Crystal	Case	Method	Remark	Result
scission of surface-bound Ru(C₂H₅)(CO)₂ into surface-bound Ru(CO)₂ and C₂H₅ on Ru(0001)	-	harmonic transition-state theory on rev-vdW-DF2	this method missed its lab check on barriers	log10 of the forward rate constant in s⁻¹ (200 °C) 4.2; log10 of the forward rate constant in s⁻¹ (300 °C) 5.8; log10 of the forward rate constant in s⁻¹ (400 °C) 7.0; log10 of the backward rate constant in s⁻¹ (300 °C, per site at unit coverages) 6.0
pristine rhodium (111) substrate	intact adsorbed NH3, surface coverage 1.01 nm⁻²	r2SCAN on r2SCAN+rVV10 geometries	-	work function with the adsorbate 4.14 eV